formula  system  functional  remark  change in transition-state energy from the clean surface, with both energies relative to the gas [eV]
reaction Ru(CH2CHCH2)2(cod)* → Ru(cyclo[CCH2CH2CHCHCH2CH2CH])(CH2CHCH2)2* + H* on Ru(0001) precovered with 1.9 CH2CHCH2 per nm²  1.59 nm² cell, cod: 1,5-cyclooctadiene  RPBE//rev-vdW-DF2  the barrier may be too high, as the path starts above the reactants' lowest state  1.41